r2SCAN ΔSCF run on α-alumina (space group R-3c, no. 167), defect pair of oxygen-site fluorine and aluminum-site yttrium (F_O–Y_Al), charge -1, atom: F with 1 Al at 1.72 Å and 1 Y at 2.14 Å, part of the defect (remark: such values missed their lab check, which had only other elements) finished: F 1s XPS chemical shift vs. F on the O site (q = +1) = -3.68 eV, initial-state F 1s binding-energy shift with respect to the F_O defect with charge +1 = -3.58 eV, core-hole screening contribution to the F 1s binding-energy shift with respect to substitutional F_O with charge +1 = -0.10 eV
PBEsol ΔSCF on r2SCAN+rVV10 geometries run on AlN(10-10) with one OH adsorbed at each top-layer Al site and one H at each top-layer N site, F atom (bonded to W, and to Al of the surface; accepting an H bond from N) of intact adsorbed WF6, θ = 1.08 nm⁻² (remark: not checked against measurements; the surface is metastable, as it has a lower form; partly dissociated, with a bond stretched by over 18%; at best metastable, as a reacted form is lower; a bond of the surface opens) finished: ΔBE(F 1s) vs. F bonded to W in WF6(g) = -2.54 eV
r2SCAN ΔSCF on r2SCAN+rVV10 geometries run on bare m-HfO2(-111) surface, F atom (bonded to Hf of the surface) of reacted ClF3 (split into ClF (on O) and 2 × F (on Hf)), θ = 0.76 nm⁻² (remark: not checked against measurements; other products may be lower) finished: F 1s core-electron binding-energy shift relative to molecular ClF3 in the gas phase, F bound to Cl, mean over 3 atoms = -3.38 eV, initial-state F 1s core-level shift vs. F bonded to Cl in gas-phase ClF3, averaged over 3 such atoms = -2.03 eV, ΔEFS(F 1s) relative to the mean over 3 F atoms bonded to Cl in gaseous ClF3 = -1.35 eV
HSE06 ΔSCF on r2SCAN geometries run on magnesium oxide (MgO), defect pair of oxygen-site fluorine and magnesium-site lithium (F_O–Li_Mg), charge 0, atom: F with 5 Mg at 2.12 to 2.19 Å and 1 Li at 2.34 Å, part of the defect (remark: such values missed their lab check, which had only other elements) finished: F 1s XPS chemical shift vs. F on the O site (q = +1) = -0.68 eV
RPBE ΔSCF on r2SCAN+rVV10 geometries run on pristine Co(0001), F atom (in F4W; bonded to W, and to Co of the surface; one of 2 alike) of the adsorbed product of the step WF5* → WF4* + F* (earlier: WF6 dissociates at its bond to F), θ = 1.19 nm⁻² (remark: not checked against measurements; the product may have lower forms) finished: F 1s binding energy shift relative to F bonded to W in gas-phase WF6 (work function of the adsorbate-free surface added) = -3.75 eV
r2SCAN ΔSCF on r2SCAN+rVV10 geometries run on In2O3(111) (bixbyite, clean surface), F atom (bonded to 2 In of the surface; F-surface In 2.21 to 2.30 Å) of reacted NF3 (split into NO (with O from the slab, on O) and 3 × F (on In)), θ = 0.56 nm⁻² (remark: not checked against measurements; other products may be lower) finished: ΔBE(F 1s) vs. F bonded to N in NF3(g) = -5.13 eV, initial-state term of ΔEB(F 1s) relative to F attached to N in NF3 gas = -2.84 eV, electronic relaxation part of the fluorine 1s XPS shift, referenced to F attached to N in NF3 vapour = -2.29 eV
r2SCAN ΔSCF on r2SCAN+rVV10 geometries run on pristine GaAs(110), F atom (bonded to Ga of the surface) of reacted XeF2 (split into Xe (with no bond to the surface), F (on Ga) and F (on As)), θ = 0.74 nm⁻² (remark: not checked against measurements; other products may be lower) finished: ΔBE(F 1s) vs. F bonded to Xe in XeF2(g) = -3.16 eV, initial-state term of ΔEB(F 1s) relative to F attached to Xe in XeF2 gas = -1.56 eV, electronic relaxation part of the fluorine 1s XPS shift, referenced to F attached to Xe in XeF2 vapour = -1.60 eV
HSE06 ΔSCF on r2SCAN+rVV10 geometries run on clean (101)-oriented anatase-type TiO2 surface, F atom (bonded to C, and to Ti of the surface; one of 2 alike) of intact adsorbed hexafluorobutadiene, θ = 0.86 nm⁻² (remark: not checked against measurements; at best metastable, as a reacted form is lower) finished: F 1s binding energy shift with respect to the F–C (1.35 Å) F of the free C4F6 molecule = -0.37 eV
PBEsol ΔSCF on r2SCAN+rVV10 geometries run on fluorinated hexagonal (wurtzite) ZnO(10-10) with a surface F density of 11.9 nm⁻², F atom (bonded to Mo; one of 3 alike) of intact adsorbed MoF6, θ = 0.75 nm⁻² (remark: not checked against measurements; the surface is metastable, as it has a lower form; partly dissociated, with a bond stretched by over 18%; at best metastable, as a reacted form is lower; a bond of the surface opens; less sure, as electrons probably drifted into a level that the hole pulls down) finished: ΔBE(F 1s) vs. F bonded to Mo in MoF6(g) = -1.62 eV
r2SCAN ΔSCF on r2SCAN+rVV10 geometries run on hydroxylated m-ZrO2(-111) slab with 4.5 bridge-bonded OH per nm² of surface, F atom (bonded to C; one of 6 alike) of intact adsorbed hexafluoroacetylacetone (enol), θ = 0.75 nm⁻² (remark: not checked against measurements; at best metastable, as a reacted form is lower; a bond of the surface opens) finished: ΔEB(F 1s) vs. F bonded to C in gas-phase Hhfac, mean of 6 alike atoms = -1.67 eV, initial-state part of the F 1s shift (relative to F bonded to C in gaseous Hhfac, a mean over 6 such atoms) = -0.77 eV, final-state (screening) part of the F 1s shift (relative to F bonded to C in gaseous Hhfac, a mean over 6 such atoms) = -0.90 eV
r2SCAN ΔSCF on r2SCAN+rVV10 geometries run on (110) surface of molybdenum with a 2×1 superstructure of oxygen in threefold hollows at half-monolayer coverage, F atom (bonded to C; one of 3 alike) of intact adsorbed hexafluorobutadiene, θ = 0.89 nm⁻² (remark: not checked against measurements; a bond of the surface opens) finished: ΔEB(F 1s) + Φ(adsorbate-free surface), relative to the average over 3 F bonded to C in gaseous C4F6 = -3.00 eV, initial-state part of the F 1s shift (relative to F bonded to C in gaseous C4F6, a mean over 3 such atoms, after adding the adsorbate-free surface's work function) = -0.27 eV, final-state (screening) part of the F 1s shift (relative to F bonded to C in gaseous C4F6, a mean over 3 such atoms, after adding the adsorbate-free surface's work function) = -2.73 eV
r2SCAN ΔSCF run on 4H-SiC (space group P63mc), F on C's site next to Ti on Si's site, 4H polytype, charge +3, on the C site with 4 Si at 1.88 to 1.90 Å and the Si site with 4 C at 1.88 to 1.89 Å, atom: F with 3 Si at 1.92 to 2.36 Å and 1 Ti at 2.02 Å, part of the defect (remark: such values missed their lab check, which had only other elements) finished: F 1s XPS chemical shift vs. F on the C site (q = +1) = 1.41 eV, initial-state F 1s binding-energy shift with respect to the F_C defect with charge +1 = 1.75 eV, core-hole screening contribution to the F 1s binding-energy shift with respect to substitutional F_C with charge +1 = -0.34 eV
r2SCAN ΔSCF on r2SCAN+rVV10 geometries run on pristine W(110), F atom (bonded to C, and to W of the surface) of intact adsorbed hexafluoroacetylacetone (enol), θ = 0.88 nm⁻² (remark: not checked against measurements) finished: core-level F 1s binding-energy shift (relative to F bonded to C in gaseous Hhfac, a mean over 3 such atoms, after adding the adsorbate-free surface's work function) = -2.32 eV, initial-state part of the F 1s shift (relative to F bonded to C in gaseous Hhfac, a mean over 3 such atoms, after adding the adsorbate-free surface's work function) = 0.36 eV, final-state (screening) part of the F 1s shift (relative to F bonded to C in gaseous Hhfac, a mean over 3 such atoms, after adding the adsorbate-free surface's work function) = -2.68 eV
PBEsol ΔSCF on r2SCAN+rVV10 geometries run on pristine NiAl(110), F atom (bonded to C; one of 6 alike) of intact adsorbed hexafluoroacetylacetone (enol), θ = 1.08 nm⁻² (remark: not checked against measurements) finished: core-level F 1s binding-energy shift (relative to F bonded to C in gaseous Hhfac, a mean over 6 such atoms, after adding the adsorbate-free surface's work function) = -2.14 eV
HSE06 ΔSCF on r2SCAN geometries run on rhombohedral lanthanum aluminate, defect pair of oxygen-site fluorine and oxygen-site nitrogen (F_O–N_O), charge 0, atom: F with 2 Al at 1.96 to 2.08 Å and 4 La at 2.60 to 2.87 Å, part of the defect (remark: such values missed their lab check, which had only other elements) finished: F 1s XPS chemical shift vs. F on the O site (q = +1) = -0.26 eV
HSE06 ΔSCF on r2SCAN geometries run on cubic Y2O3 (space group Ia-3), F on O's site next to F on O's site, charge 0, atom: F with 4 Y at 2.28 to 2.56 Å, 1 F at 2.48 Å and 3 O at 2.77 to 2.88 Å, part of the defect (remark: such values missed their lab check, which had only other elements) finished: F 1s XPS chemical shift vs. F on the O site (q = +1) = -0.56 eV
HSE06 ΔSCF on r2SCAN geometries run on wurtzite GaN (space group P63mc), Ca on Ga's site next to F on N's site, charge +1, atom: F with 3 Ga at 2.13 to 2.23 Å and 1 Ca at 2.22 Å, part of the defect (remark: such values missed their lab check, which had only other elements) finished: F 1s XPS chemical shift vs. F on the N site (q = +2) = -0.14 eV
PBEsol ΔSCF on r2SCAN+rVV10 geometries run on pristine Cu(111), F atom (bonded to Ta; F-Ta 1.84 Å) of intact adsorbed TaF5, θ = 1.14 nm⁻² (remark: not checked against measurements; a charge-transfer final state, so the main line may lie higher) finished: ΔEB(F 1s) + Φ(adsorbate-free surface), relative to the average over 5 F bonded to Ta in gaseous TaF5 = -2.56 eV
r2SCAN ΔSCF on r2SCAN+rVV10 geometries run on bare, distorted (100) surface of cubic TaN, F atom (bonded to Ta of the surface; one of 4 alike) of reacted SF4 (split into S (on Ta) and 4 × F (on Ta)), θ = 0.65 nm⁻² (remark: not checked against measurements; the thin slab distorts; the surface is metastable, as it has a lower form; the slab is probably too thin, so it may be 0.4 eV off; other products may be lower) finished: ΔEB(F 1s) + Φ(adsorbate-free surface), relative to the average over 4 F bonded to S in gaseous SF4 = -6.48 eV, initial-state part of the F 1s shift (relative to F bonded to S in gaseous SF4, a mean over 4 such atoms, after adding the adsorbate-free surface's work function) = -3.29 eV, final-state (screening) part of the F 1s shift (relative to F bonded to S in gaseous SF4, a mean over 4 such atoms, after adding the adsorbate-free surface's work function) = -3.19 eV
HSE06 ΔSCF on r2SCAN+rVV10 geometries run on bare β-Si3N4 (0001) surface, F atom (in C2F3; bonded to C; F-C 1.37 Å; one of 2 alike) of reacted hexafluorobutadiene (split into C2F3 (on N and Si), C2F2 (on N and Si) and F (on Si)), θ = 0.67 nm⁻² (remark: not checked against measurements; the surface is metastable, as it has a lower form; other products may be lower; less sure, as electrons probably drifted into a level that the hole pulls down) finished: F 1s binding energy shift with respect to the F–C (1.31 Å) F of the free C4F6 molecule = -2.66 eV
PBEsol ΔSCF on r2SCAN+rVV10 geometries run on pristine InP(110), F atom (in F3S, which has no bond to the surface; bonded to S; F-S 1.58 Å; one of 2 alike) of reacted SF6 (split into F3S (with no bond to the surface), 2 × F (on In) and F (on P)), θ = 0.68 nm⁻² (remark: not checked against measurements; other products may be lower; less sure, as electrons probably drifted into a level that the hole pulls down) finished: ΔBE(F 1s) vs. F bonded to S in SF6(g) = -2.08 eV
r2SCAN ΔSCF on r2SCAN+rVV10 geometries run on pristine Ta(110), F atom (in F3Si; bonded to Si, and to Ta of the surface; one of 2 alike) of reacted SiF4 (split into F3Si (on Ta) and F (on Ta)), θ = 0.81 nm⁻² (remark: not checked against measurements; other products may be lower) finished: F 1s binding energy shift relative to F bonded to Si in gas-phase SiF4 (work function of the adsorbate-free surface added) = -3.81 eV, F 1s BE shift, initial-state part (adsorbate-free surface WF added, reference: F bonded to Si in gas-phase SiF4) = 0.09 eV, electronic relaxation part of the work-function-corrected fluorine 1s XPS shift vs. F attached to Si in SiF4 vapour (Φ of the adsorbate-free surface added) = -3.90 eV
r2SCAN ΔSCF run on HfSiO4 (space group I41/amd), F on O's site next to a vacancy of O, charge -1, atom: F with 2 Hf at 2.06 to 2.21 Å, 1 O at 2.38 Å and 1 Si at 2.59 Å, part of the defect (remark: such values missed their lab check, which had only other elements) finished: F 1s XPS chemical shift vs. F on the O site (q = +1) = -3.60 eV, initial-state F 1s binding-energy shift with respect to the F_O defect with charge +1 = -3.02 eV, core-hole screening contribution to the F 1s binding-energy shift with respect to substitutional F_O with charge +1 = -0.58 eV
HSE06 ΔSCF on r2SCAN geometries run on CaF2 (space group Fm-3m), Y on Ca's site next to interstitial H, charge 0, atom: F with 3 Ca at 2.26 to 2.40 Å and 1 Y at 2.28 Å, 2.3 Å from the defect (remark: such values missed their lab check, which had only other elements) finished: change in fluorine 1s binding energy from its perfect-crystal value = 0.29 eV